Simulation summary

Task: estimate the r2SCAN+rVV10 result for CsGaSn2S6 (P1).
Answer: density 3.87 g/cm³, energy above competing phases 8 meV/atom and cohesive energy 3.71 eV/atom